| crystal | symmetry | method | remark | energy of mixing from Au2ZnSiTe4 and Ag2ZnSiTe4 in the I-42m structure [meV/atom] |
|---|---|---|---|---|
| AgAuZnSiTe4 | I-4 | r2SCAN+D3(BJ) | doubtful: it includes the strain energy of another functional's geometry | 1.308 |